First-principles data

Zn/β-Si3N4(0001) (single adatom, clean surface)
functional: rev-vdW-DF2
remark: the same calculation in r2SCAN+rVV10 missed its lab check on barriers; the adatom is metastable, as it's lower once it enters or rearranges the surface; it may sink or react before it hops; it lies within the top layers, so is no ordinary adatom; the surface is metastable, as it has a lower form
adatom migration barrier for hopping in the most favourable direction: 1.212 eV

Ga dangling bond back-bonded to three N atoms near the interface of SiO2 on the polar faces of GaN, 0.7 Å into the GaN from interface 1, the Ga face, (0001), of GaN against SiO2, total charge 0, reaction: among the atoms of Ga-F + H2O, a step that breaks Ga-F, Ga-O and Ga-O and forms Ga-O, Ga-O and Ga-F
functional: r2SCAN
remark: one path at one site in one model; a more direct path may be much lower; not checked against measurements
TS energy vs. isolated neutral passivated site + H2O(g): 0.02 eV

monoclinic HfO2 [P21/c], Sn on Hf's site next to Y on Hf's site, charge 0, spin 1/2, about C1 symmetry, nucleus: Y with 7 O at 2.15 to 2.39 Å, part of the defect, 4.5 Å from the atom with the most spin
functional: PBEsol on HSE06 geometries
net unpaired spin inside the atomic Voronoi polyhedron: 0.009 electrons

hexagonal lanthanum sesquioxide, O-O pair (O_i–O_i), charge state -1, total spin 1/2, approximate point group C1
functional: r2SCAN on HSE06 geometries
remark: this charge is never the stable one
total lanthanum spin population: -0.01 electrons
total oxygen spin population: 1.01 electrons

the reaction Ir(cod)(Cp)* → Ir(cyclo[CCHCHCHCH])(cod)* + H* on Ir(211), cod: 1,5-cyclooctadiene
functional: optB88-vdW//rev-vdW-DF2
remark: this method puts whole depositions too far uphill; an adsorbate's ring lies on the surface, and has nearly left its metal
surface reaction energy ΔE, each adsorbate in its own cell: -1.29 eV

NH adsorbed on Al/Cu-terminated η2-CuAl(001) (axes b < c < a)
functional: rev-vdW-DF2
Bader charge on the adsorbate (net): -1.49 e
adsorption-induced work function shift Δφ for a surface area of 1.23 nm² per adsorbate: 0.05 eV
maximum harmonic vibrational wavenumber of the adsorbate: 3384 1/cm

one Hf adatom on free-standing monolayer 1H-MoS2 carrying a columnar O double substitution of S
functional: rev-vdW-DF2 on r2SCAN+rVV10 geometries
remark: not checked against measurements; the atom pulls one of the sheet's from its place
Eb for penetration through the sheet, from the landing site: 3.31 eV

Ca dissolved interstitially in a-SiCN:H with 21% H, total cell charge 0, mean over cells of the lowest-energy site
functional: r2SCAN
remark: not checked against measurements; the glass is a bond-switching model; the guest binds to a flaw of the glass in some cells; the glass settled further in some cells
E_sol vs. bulk Ca: -3.51 eV
dissolution energy with respect to a free Ca atom: -5.62 eV